First-principles data

According to DFT (r2SCAN), CaCuSbSe3 in P21/m has a Pugh ratio (K/G) of 2.17, a longitudinal wave speed cL of 3.74 km/s, a shear wave velocity of 2.00 km/s, an average acoustic velocity of 2.23 km/s, a TD of 230 K and a minimum lattice thermal conductivity κ_min of 0.51 W/(m·K).
At the r2SCAN+U level, AlMn2O4 in Pnma, #62 shows a conduction-band effective mass of 1.50 m₀.
According to r2SCAN+rVV10, C8H18Cu3N12O6S2 in P-1 has a width of the fully spin-polarized energy window below the VBM of 0.17 eV and a width of the fully spin-polarized energy window above the CBM of 2.61 eV.
According to r2SCAN+rVV10, As3Ce4 in I-43d, #220 has a band center ε_4p − EF of occupied As states of -2.87 eV.
At the r2SCAN+rVV10 level, Sr2CaInN in P4/mmm shows a spectral position of the reflectivity minimum of 650 nm and a dip reflectance of 26 %.
According to GW (G₀W₀@r2SCAN), CuGaMg2Se4 in I-42m, #121 has a quasiparticle weight at the valence band maximum of 0.70 and a CBM quasiparticle weight Z of 0.79.
At the DFT (r2SCAN) level, Mg2S3Zn in Cc, #9 shows a Vzz(Zn) of -0.33 ×10²¹ V/m², a quadrupole asymmetry parameter for zinc of 0.35, a size of the Zn NMR quadrupolar coupling CQ of 0.967 MHz and a highest zero-field quadrupole resonance frequency of the Zn nuclei of 0.283 MHz.
At the DFT (r2SCAN) level, BC3F5K in P21/c, #14 shows an E above hull of 348 meV per atom, an atomization energy per atom of 5.28 eV per atom and a mass per unit volume of 2.38 g cm⁻³.
According to DFT (r2SCAN), Pd9Sb2Ti in P4/mmm, #123 has an imaginary dielectric function ε2 (interband only) at 3 eV of 17 and an imaginary dielectric function ε2 (interband only) at 5 eV of 7.2.
At the DFT (r2SCAN) level, CuIrNi2 in P4/mmm, #123 shows a net spin moment of 0.00 Bohr magnetons per atom.
At the r2SCAN shifted to the HSE06 gap level, GeO8P2Zn in C2/m, #12 shows a long-wavelength refractive index of 1.71, an ε_inf of 2.92, an index of refraction n for 589 nm light of 1.72, a long-wavelength birefringence of 0.037, a refractive-index anisotropy at 589 nm of 0.038 and an Abbe no. of 71.
At the r2SCAN+U level, CrO12P4 in C2/c, #15 shows a Fermi-level density of states of 0.076 per eV per atom.
At the r2SCAN+rVV10 shifted to the HSE06 gap level, LaRbS4U in Imma, #74 shows a calculated absorption edge offset above Eg of 0.24 eV, a direct absorption edge (α = 10 μm⁻¹) of 2.85 eV, an α_direct at λ = 589 nm of 0.00 per μm and a limiting efficiency of a 0.5-micrometre-thick solar cell based on the direct absorption spectrum of 7.8 %.
At the r2SCAN+rVV10 level, CsGaSnTe3 in Cmcm, #63 shows a formation energy from the elements of -0.66 eV per atom.
At the hybrid DFT (HSE06) level, B3BaCsO6 in P321, #150 shows a calculated min. direct gap of 5.66 eV and a calculated electronic band gap Eg with SOC included of 5.66 eV.
According to DFT (r2SCAN), Au7Ga12Sr2 in P-3, #147 has a ρλ product along the least favorable axis of 20.2 ×10⁻¹⁶ Ω m².